DFT results

* trigonal NbW$_3$S$_3$Se$_5$ (space group P3m1), at 3 GPa: PBEsol+DMFT largest persistent d-electron local moment in the paramagnet 0.201 μB, highest instantaneous on-site magnetic moment of the d electrons 1.705 μB, effective mass enhancement 1.102
* monoclinic FeCo$_2$Pt$_4$Ni (space group P2/m), -0.5% biaxial strain in the (100) plane: PBEsol+DMFT largest persistent d-electron local moment in the paramagnet 2.612 μB, highest instantaneous on-site magnetic moment of the d electrons 2.845 μB
* Mn2Ni9Sb (space group P4/mmm): PBEsol+DMFT largest persistent d-electron local moment in the paramagnet 3.404 μB, highest instantaneous on-site magnetic moment of the d electrons 3.593 μB
* Mn3PtN (space group P-4m2): PBEsol+DMFT largest persistent d-electron local moment in the paramagnet 3.092 μB, highest instantaneous on-site magnetic moment of the d electrons 3.371 μB
* tetragonal MnNi$_3$ (space group I4/mmm): PBEsol+DMFT largest persistent d-electron local moment in the paramagnet 3.292 μB, highest instantaneous on-site magnetic moment of the d electrons 3.506 μB
* trigonal Pb$_2$MnO$_3$ (space group P$\bar{3}$m1): PBEsol+DMFT largest persistent d-electron local moment in the paramagnet 4.220 μB, highest instantaneous on-site magnetic moment of the d electrons 4.312 μB
* Mn2Ga5 (space group P4/mbm), -3% biaxial strain in the (001) plane: PBEsol+DMFT largest persistent d-electron local moment in the paramagnet 1.951 μB, highest instantaneous on-site magnetic moment of the d electrons 2.621 μB
* tetragonal Li$_2$MnCl$_4$ (space group I$\bar{4}$2m), +1.6% biaxial strain in the (001) plane: PBEsol+DMFT largest persistent d-electron local moment in the paramagnet 4.840 μB, highest instantaneous on-site magnetic moment of the d electrons 4.856 μB
* CrNi2Al3 (space group P4/mmm): PBEsol+DMFT (remark: not the ground state) largest persistent d-electron local moment in the paramagnet 2.474 μB, highest instantaneous on-site magnetic moment of the d electrons 3.009 μB
* monoclinic Pd$_2$PtZn$_2$O$_8$ (space group C2/m): PBEsol+DMFT largest persistent d-electron local moment in the paramagnet 0.054 μB, highest instantaneous on-site magnetic moment of the d electrons 1.108 μB
* orthorhombic TiIr$_2$B$_4$ (space group Immm): PBEsol+DMFT largest persistent d-electron local moment in the paramagnet 0.085 μB, highest instantaneous on-site magnetic moment of the d electrons 1.559 μB, effective mass enhancement 1.047
* trigonal Ca$_3$MnBi$_2$O$_9$ (space group P$\bar{3}$m1): PBEsol+DMFT largest persistent d-electron local moment in the paramagnet 3.222 μB, highest instantaneous on-site magnetic moment of the d electrons 3.411 μB